## monoclinic C10H8Br2Fe (space group P2_1, No. 4), under 4 GPa
r2SCAN+D3(BJ) results
longest Br–neighbour distance in the first coordination sphere: 1.868 Å
volume change: -16.73 %